Simulation summary

According to r2SCAN+U, barium yttrium nickel oxide (Ba<sub>2</sub>YNiO<sub>6</sub>) (space group Fm-3m) has a magnetization M of 0.10 μ_B/atom.
According to PBEsol, lanthanum rhodium boride (LaRh<sub>3</sub>B<sub>2</sub>) (space group P6/mmm) has a magnetization M of 0.00 μ_B/atom.
At the r2SCAN+rVV10 level, 1T-PdSe<sub>2</sub> shows a magnetization M of 0.00 μ_B/atom.
At the r2SCAN level, NbTa<sub>2</sub>PN (space group Cmcm) shows a magnetization M of 0.00 μ_B/atom.
According to r2SCAN, Pt<sub>3</sub>Ga<sub>3</sub>Sn<sub>4</sub> intermetallic (space group Im-3m) has a magnetization M of 0.00 μ_B/atom.
At the r2SCAN level, gadolinium nickel boride (GdNi<sub>2</sub>B<sub>2</sub>) (space group C2/c) (remark: the magnetic order is undecided) shows a magnetization M of 1.44 μ_B/atom.
At the r2SCAN level, zinc nickel gallium sulfide (ZnNiGa<sub>2</sub>S<sub>4</sub>) (space group I-4) shows a magnetization M of 0.00 μ_B/atom.
According to r2SCAN, lithium cobalt nitride (Li<sub>11</sub>Co<sub>2</sub>N<sub>7</sub>) (space group P1) has a magnetization M of 0.00 μ_B/atom.